With ωB97M-V//r2SCAN+rVV10, we obtain for the reaction O-H* + CoCp(CO)2 → O-Co(CO)2* + CpH (CoCp(CO)2 = dicarbonyl(cyclopentadienyl)cobalt) on amorphous SiO2 surface with an OH density of 4.1 nm⁻² (1.45 nm² cell) (remark: not checked against measurements; one patch of a glass that a learned potential made; other bonds change too; the slab has a lower form) a reaction energy (from the separated reactants to the adsorbed products) of 0.18 eV, a reaction energy (from the separated reactants to the separated products) of 0.86 eV and a desorption energy of the gaseous product of 0.68 eV. With rev-vdW-DF2, we obtain for the bond scission of adsorbed MoO2Br2 that gives MoO2Br* and Br* on molybdenum (111) (remark: this method puts whole depositions too far uphill) a reaction energy (each species adsorbed separately) of -0.59 eV.